Simulation summary

DFT (r2SCAN) gives an O atom (bonded to 1 In and 2 Ga; 2.81 Å from the defect) at an O vacancy holding one H (charge +1; as H on metal; the missing O was bonded to 1 In, 1 Ga and 1 Zn; nearest metals Ga at 1.7 Å, Zn at 2.0 Å, In at 2.3 Å, Ga at 2.8 Å and Ga at 3.3 Å) in reduced-density amorphous InGaZnO₄ (ρ = 5.53 g cm⁻³) (remark: such values missed their lab check; a learned potential made the glass; includes a lasting rearrangement of the glass) a quadrupole coupling C_Q of ¹⁷O of 6.24 MHz and a field-gradient asymmetry η of 0.34.